We ran DFT-r2SCAN on LaCoZn2Ga (P4/mmm) and found that its L* value is 76, its CIE 1976 a* coordinate is 0.00, its colour coordinate b* is 5 and its C* (CIELAB color) is 5.